DFT results

ScFe₆Sn₆ [#191]; PBE; density: 8.17 g/cm³; energy above competing phases: 9 meV/atom; cohesive energy: 4.15 eV/atom; states at Fermi level: 0.54 per eV per atom
Th₃Pt₃Bi₄ [#220]; HSE06; computed least direct gap: 1.14 eV
BaBi₂ [#11]; the RPA on formation and cohesion (on PBEsol's orbitals); formation energy by the RPA: -0.76 eV per atom; cohesive energy by the RPA: 3.02 eV per atom
Mn3FeO7(OH) [Pm]; r2SCAN; net magnetic moment: 0.15 μB/atom